{"compound": "ordered ZrS0.5Se1.5", "space_group": "Pmn21, no. 31", "method": "LDA", "calculated band gap [eV]": 0.41}